With GW (G0W0 from PBEsol), we obtain for NiAs-type BaO (P6$_3$/mmc, hexagonal) ((11$\bar{2}$0)-plane biaxial strain: -0.8%) a computed smallest direct gap of 3.748 eV and a median energy of the optical transitions of 9.096 eV. Measurements on unstrained BaO (NaCl type, Fm-3m) find a smallest direct gap of 3.98 eV (single crystal, 2 K, direct gap at X point). Calculations on gallium aluminum antimonide (GaAl$_2$Sb$_3$) (P3m1, trigonal) (P3m1 ordering, 33% unlike pairs) with DFT-PBEsol yield a volume of 29 Å³/atom.